At the PET-OMAD-S+D3(BJ) (machine-learned potential) level, ordered Na0.5Li0.5Se in P3m1 shows an energy of formation of -0.84 eV/atom.